First-principles data

reaction Ru(C2H5)Cp(CO)2* → RuCp(CO)2* + C2H5* on Ru(10-15) precovered with 8.9 NH per nm², surface cell area 1.69 nm² / harmonic transition-state theory on r²SCAN+rVV10//rev-vdW-DF2 (remark: the same calculation in rev-vdW-DF2 missed its lab check on clean surfaces' barriers; may be too fast, as any rise to the separated fragments isn't counted) / decadic logarithm of the forward rate coefficient in s⁻¹ at 200 °C: -4.4 / decadic logarithm of the forward rate coefficient in s⁻¹ at 300 °C: -1.4 / decadic logarithm of the forward rate coefficient in s⁻¹ at 400 °C: 0.8 / log10 γ (reaction probability per gas-phase collision with the surface, no blocking by the layer, 300 °C): -3.6